First-principles data

Task: estimate the DFT-PBEsol result for Ti3Pt3Ge2C (space group I-4m2) (remark: without LO-TO splitting).
Answer: highest zone-center phonon frequency 333 cm⁻¹